Computed values

the reaction Ru(tmm)(CO)3* → Ru(CH2C(CH)CH2)(CO)3* + H* on Ru(10-15) precovered with 8.9 CO per nm² (1.69 nm² cell, tmm: trimethylenemethane) was studied in harmonic transition-state theory on rev-vdW-DF2 (remark: this method missed its lab check on clean surfaces' barriers; an adsorbed state may be short-lived; may be too fast, as any rise to the separated fragments isn't counted), where its log10(k_f/s⁻¹) at 200 °C equals 3.3, its log10(k_f/s⁻¹) at 300 °C equals 5.0 and its log10(k_f/s⁻¹) at 400 °C equals 6.2. the reaction Ru(acac)2(CO)2* → Ru(CH3C(O)CC(CH3)O)(acac)(CO)2* + H* on Al-terminated RuAl(100) precovered with 1.9 CH3CH(CH2)CH3 per nm² (1.61 nm² cell, acac: acetylacetonate) was studied in harmonic transition-state theory on r²SCAN+rVV10//rev-vdW-DF2 (remark: the same calculation in rev-vdW-DF2 missed its lab check on clean surfaces' barriers; may be too fast, as any rise to the separated fragments isn't counted), where its log10(k_f/s⁻¹) at 200 °C equals 1.2, its log10(k_f/s⁻¹) at 300 °C equals 3.2 and its log10(k_f/s⁻¹) at 400 °C equals 4.6. Within harmonic transition-state theory on optB88-vdW//rev-vdW-DF2, the reaction Rh(CH3C(O)CHC(CH2)O)(cod)* → Rh(cod)* + CH3C(O)CHC(CH2)O* on Rh(100) (cod: 1,5-cyclooctadiene) (remark: the same calculation in rev-vdW-DF2 missed its lab check on barriers; a bond is so stretched that an adsorbate may be little more than its pieces; the saddle has no imaginary mode on a rigid slab; the barrier may be too low, as DFT didn't follow the whole path) is found to have a log10(k_f/s⁻¹) at 200 °C of 7.9, a log10(k_f/s⁻¹) at 300 °C of 8.8 and a log10(k_f/s⁻¹) at 400 °C of 9.3. the reaction MoH2(EtCp)2* + H* → MoH2(EtCp)* + EtCpH* on Mo(110) (EtCpH: 1-ethylcyclopentadiene) was studied in harmonic transition-state theory on optB88-vdW//rev-vdW-DF2 (remark: the same calculation in rev-vdW-DF2 missed its lab check on barriers; an adsorbate's ring lies on the surface, and has nearly left its metal; a much lower path may exist; only an estimate, as no saddle converged), where its lg(k_f/s⁻¹) at 200 °C, site-normalised, unit coverages equals -11.5, its lg(k_f/s⁻¹) at 300 °C, site-normalised, unit coverages equals -7.1 and its lg(k_f/s⁻¹) at 400 °C, site-normalised, unit coverages equals -4.1. the dissociation of adsorbed Ir(MeCp)(cyclo[CCH2CH2CHCHCH2CH2CH]) into adsorbed Ir(MeCp) and adsorbed cyclo[CCH2CH2CHCHCH2CH2CH] on iridium(100) was studied in harmonic transition-state theory on RPBE//rev-vdW-DF2 (remark: an adsorbate's ring lies on the surface, and has nearly left its metal; a much lower path may exist; no saddle, and the path may rise further), where its log10(k_f/s⁻¹) at 200 °C equals 3.5, its log10(k_f/s⁻¹) at 300 °C equals 5.3 and its log10(k_f/s⁻¹) at 400 °C equals 6.6.